formula	symmetry	case	method	result
SnSc4C2Se	#187	(11-20) surface plane, slab thickness = 8.5 Å	r²SCAN	average nearest-neighbor distance 2.358 Å; slab thickness between the outermost nuclei 8.078 Å; minimum interatomic distance 2.129 Å
Fe (elemental iron)	#225	(111) surface plane, slab thickness = 7.9 Å	GGA-PBEsol	average nearest-neighbor distance 2.400 Å; slab thickness between the outermost nuclei 5.884 Å; minimum interatomic distance 2.394 Å
Ga8ZnNi6	#148	(0001) surface plane, slab thickness = 9.7 Å	r²SCAN	average nearest-neighbor distance 2.404 Å; slab thickness between the outermost nuclei 8.152 Å; minimum interatomic distance 2.393 Å
V4Mo5	C2/m	(110) surface, 7.4 Å film	r²SCAN	average nearest-neighbor distance 2.490 Å; slab thickness between the outermost nuclei 5.965 Å; minimum interatomic distance 2.418 Å
CdLiPSe4	#82	(100) surface plane, slab thickness = 9.3 Å	HSE	average nearest-neighbor distance 2.297 Å; slab thickness between the outermost nuclei 9.075 Å; minimum interatomic distance 2.134 Å
WHfSi2C4	#156	(11-20) surface plane, slab thickness = 8.0 Å	r²SCAN	average nearest-neighbor distance 1.907 Å; slab thickness between the outermost nuclei 7.105 Å; minimum interatomic distance 1.772 Å
GaCrNbC	#186	(11-20) surface plane, slab thickness = 7.5 Å	GGA-PBEsol	average nearest-neighbor distance 2.115 Å; slab thickness between the outermost nuclei 6.054 Å; minimum interatomic distance 1.867 Å
La3IrPd2Sn3	P-62m	(10-10) surface, 13.1 Å film	r²SCAN	average nearest-neighbor distance 2.878 Å; slab thickness between the outermost nuclei 11.71 Å; minimum interatomic distance 2.770 Å
Zr2ScMg	#99	(110) surface plane, slab thickness = 11.1 Å	r²SCAN	average nearest-neighbor distance 3.092 Å; slab thickness between the outermost nuclei 9.202 Å; minimum interatomic distance 3.011 Å
ordered BeSn0.5Ge0.5P2	#82	(100) surface plane, slab thickness = 5.3 Å	r²SCAN	average nearest-neighbor distance 2.184 Å; slab thickness between the outermost nuclei 4.678 Å; minimum interatomic distance 2.053 Å
Rh2Ta	#141	(001) surface plane, slab thickness = 12.0 Å	r²SCAN	average nearest-neighbor distance 2.679 Å; slab thickness between the outermost nuclei 9.909 Å; minimum interatomic distance 2.645 Å
CuAgW	-	(100) film, ~11 Å thick, outermost Ag replaced by Au	GGA-PBEsol	average nearest-neighbor distance 2.572 Å; height difference Δz between the highest and lowest atoms 9.532 Å; substituent–host NN distance in the slab 2.645 Å
Ta2S3	-	(110) film, ~11 Å thick, outermost Ta replaced by Nb	GGA-PBEsol	average nearest-neighbor distance 2.375 Å; height difference Δz between the highest and lowest atoms 10.64 Å; substituent–host NN distance in the slab 2.262 Å
Rh8Ru	-	(100) film, film thickness ~8 Å, {110}-oriented with respect to the parent cubic axes, Co in place of the outermost Rh	GGA-PBEsol	average nearest-neighbor distance 2.460 Å; height difference Δz between the highest and lowest atoms 6.187 Å; substituent–host NN distance in the slab 2.429 Å
Co2La3Ge4	#12	(010) surface plane, slab thickness = 4.2 Å	GGA-PBEsol	average nearest-neighbor distance 2.407 Å; slab thickness between the outermost nuclei 3.045 Å; minimum interatomic distance 2.250 Å
GaNbF6	#225	(001) surface plane, slab thickness = 13.4 Å	GGA-PBEsol	average nearest-neighbor distance 1.971 Å; slab thickness between the outermost nuclei 12.53 Å; minimum interatomic distance 1.865 Å
Ta2NbV2C5	#139	(110) surface plane, slab thickness = 8.7 Å	r²SCAN	average nearest-neighbor distance 2.052 Å; slab thickness between the outermost nuclei 6.821 Å; minimum interatomic distance 1.910 Å
Sn5GeS6	-	sheet	GGA-PBEsol	average nearest-neighbor distance 2.521 Å; height difference Δz between the highest and lowest atoms 2.902 Å; lattice parameter a 5.710 Å; lattice parameter b 8.986 Å; mean nearest-neighbour (NN) distance of germanium for a coordination number of 3 2.472 Å; mean nearest-neighbour (NN) distance of tin for a coordination number of 3 2.692 Å
Sn6Ni4Ca	#121	(001) surface plane, slab thickness = 4.7 Å	r²SCAN	average nearest-neighbor distance 2.624 Å; slab thickness between the outermost nuclei 4.023 Å; minimum interatomic distance 2.546 Å
Ni2PdPtFe6	#99	(110) surface plane, slab thickness = 5.6 Å	r²SCAN	average nearest-neighbor distance 2.466 Å; slab thickness between the outermost nuclei 3.985 Å; minimum interatomic distance 2.359 Å
ZrBaN2	-	(100) film, ~10 Å thick, outermost Ba replaced by Ca	GGA-PBEsol	average nearest-neighbor distance 2.166 Å; height difference Δz between the highest and lowest atoms 8.180 Å; substituent–host NN distance in the slab 2.277 Å
Sn3TiS3Se5	#6	sheet, layer number N = 1	HSE06+D3	average nearest-neighbor distance 2.554 Å; height difference Δz between the highest and lowest atoms 3.162 Å; lattice parameter a 6.425 Å; lattice parameter b 7.424 Å
NiTi2P	#11	(100) surface plane, slab thickness = 9.1 Å	r²SCAN	average nearest-neighbor distance 2.361 Å; slab thickness between the outermost nuclei 7.768 Å; minimum interatomic distance 2.224 Å
NbTaTi3	#12	(110) surface plane, slab thickness = 9.6 Å	r²SCAN	average nearest-neighbor distance 2.706 Å; slab thickness between the outermost nuclei 8.643 Å; minimum interatomic distance 2.644 Å